Simulation summary

CuPt-ordered GaInSb₂ (space group R3m, rhombohedral); DFT-PBE; electronic DOS g(EF) 0.018 states/eV per atom
RhRu (space group P2/m, monoclinic), +1.5% biaxial strain in the (010) plane; DFT-PBE; electronic DOS g(EF) 1.155 states/eV per atom; ΔE vs. the undeformed cell 10.85 meV/atom; avg. in-plane stress (+ = tension) 8.118 GPa